[r2SCAN] Th2S2SeH2, 2D sheet: IP = 7.49 eV
[LDA] Ga3Al2N3Sb2 (space group #8): D(E) averaged from about 0.4 eV below to about 0.4 eV above E_F = 0.116 states/eV per atom
[PET-OMat-S (machine-learned potential)] MgZr4Cu (space group P4/mmm), neutral Zr-on-Cu antisite, 24-atom cell, from the pure elements: defect formation enthalpy ΔH_f = 1.45 eV
[r2SCAN] YScCS (space group R3m), (11-20) surface, 7.1 Å film: IP = 3.55 eV
[PBEsol] KAuC2 (space group P4/mmm), (110) surface, 14.9 Å film: E_vac − E_CBM = 3.21 eV
[r²SCAN+rVV10] intermetallic V4CrMn (space group #123), neutral Mn_V defect (next to 1 Cr, 4 Mn and 9 V), 24-atom cell, from the pure elements: defect formation enthalpy ΔH_f = 0.38 eV
[r2SCAN] NiBiTe (space group P3m1), Sb substituting for Bi, 1 in 9: D(E) averaged from about 0.4 eV below to about 0.4 eV above E_F = 0.418 states/eV per atom
[TPSS] Os2SiGe (space group #4): ΔH_f = -0.16 eV per atom